orthorhombic TiTa2Mo3 intermetallic (space group Cmm2) by hybrid DFT (HSE06) -> calculated VBM–CBM gap 0.0 eV
Ti4GePN2 (space group P-6m2) by PBEsol+DMFT -> largest persistent d-electron local moment in the paramagnet 0.092 μB, max. instantaneous d moment 1.554 μB, mass enhancement m*/m 1.161
tetragonal TaW2Ti2 intermetallic (space group I4/mmm) by EAM (force field) -> stiffness matrix element C44 109.5 GPa, ν (Hill average) 0.302, isotropic aggregate VP 4.783 km s⁻¹, transverse sound velocity vt of the polycrystalline aggregate 2.547 km s⁻¹, elastic Debye temperature θD 329.7 K
CsCl-type RuSi, +1.12% shear strain between [110] and [001] by DFT (r2SCAN) -> density of states within about 0.2 eV of the Fermi energy 0.099 states/eV per atom, elastic strain energy 0.400 meV atom⁻¹, shear stress 0.959 GPa
orthorhombic Ge2Sn4SiC (space group Amm2) by DFT (PBEsol) -> K0 60 GPa
tetragonal LiCd2GaTe4 (lithium cadmium gallium telluride) (space group I-42m) by DFT (r2SCAN) -> calculated VBM–CBM gap 1.7 eV
rhombohedral Pb4SnS4Se (space group R-3m), +2% biaxial strain in the (0001) plane by hybrid DFT (HSE06) -> calculated minimum direct energy gap 0.650 eV, elastic strain energy 5.469 meV atom⁻¹, ⟨σ∥⟩ (tension positive) 1.614 GPa
Li2Mg2SbP (space group P4mm) by hybrid DFT (HSE06) -> calculated minimum direct energy gap 1.385 eV
rhombohedral LaCuO3 (lanthanum copper oxide) (space group R-3c), -2.4% uniaxial strain along [0001] by DFT (LDA) -> calculated VBM–CBM gap 0.0 eV
cubic Mg2NiAu intermetallic (space group Fm-3m) by DFT (LDA) -> ΔHf -0.4 eV per atom
triclinic Fr2AgAu5S4 (francium silver gold sulfide) (space group P-1) by PET-MAD-S 1.6 (machine-learned potential) (remark: doubtful: it relaxed to a cell whose proportions differ from the given one's by over 8%) -> Voigt–Reuss–Hill shear modulus 6.18 GPa, Young's modulus (Voigt–Reuss–Hill average) 15.63 GPa, Γ-point frequency of the computational cell's topmost phonon branch 332.7 cm^-1, ΔH_mix relative to FrAg3S2 (P-3m1) and FrAu3S2 (P-3m1) -5.941 meV atom⁻¹, ν (Hill average) 0.265, isotropic aggregate VP 1.611 km s⁻¹
tetragonal Cs2ZnH4 (cesium zinc hydride) (space group I4/mmm) by TPSS -> atomic volume 19 Å3/atom
rhombohedral GaAsTe2 (space group R-3m) by DFT (PBEsol) (remark: without LO-TO splitting) -> top zone-centre optical mode 156 cm^-1
cubic Cs2NaRhF6 (cesium sodium rhodium fluoride) (space group Fm-3m), +1.5% biaxial strain in the (001) plane by DFT (r2SCAN) -> density ρ 4.967 g/cm3, mean nearest-neighbour (NN) spacing 2.253 Å, shortest F–neighbor distance in the first coordination shell 2.000 Å, maximum first-shell bond length around fluorine 2.006 Å, strain perpendicular to the (001) plane -1.244 %
orthorhombic Mg2Sn2SSe3 (space group Pmm2) by DFT (PBEsol) -> conduction-band effective mass 0.22 m_0
tetragonal Zn4Hf4Bi3Sb (zinc hafnium bismuth antimonide) (space group I4mm) by PET-OMAD-S (machine-learned potential) -> Voigt–Reuss–Hill shear modulus 36.72 GPa, Young's modulus (Voigt–Reuss–Hill average) 95.16 GPa, Γ-point frequency of the computational cell's topmost phonon branch 172.8 cm^-1, ΔH_mix relative to ZnHfBi (P4/nmm) and ZnHfSb (P4/nmm) 3.008 meV atom⁻¹, ν (Hill average) 0.296, isotropic aggregate VP 3.376 km s⁻¹